With LAK on r2SCAN geometries, we obtain for an O atom (bonded to 3 In; to 4 In without the defect; 3.52 Å from the defect) at an O vacancy (charge +2; the missing O was bonded to 3 In; nearest metals In at 1.9 Å, In at 2.1 Å, In at 3.0 Å, In at 3.6 Å and In at 3.7 Å) in amorphous oxide of In and Zn in the atomic ratio 5:1 (remark: such values missed their lab check; a learned potential made the glass; includes a lasting rearrangement of the glass) a quadrupole coupling C_Q of ¹⁷O of 4.29 MHz.